Computed values

compound & space group & system & theory & substitution energy [eV] \\
\hline
monoclinic BaN$_2$ & C2/c & Se replacing N, 1 out of 16 & MACE-MPA-0 (machine-learned potential) & 0.53 \\
trigonal Pt$_3$TeSe$_5$ & P3m1 & Bi replacing Pt (site 2 of 3), 1 out of 12 & rev-vdW-DF2 & 0.90 \\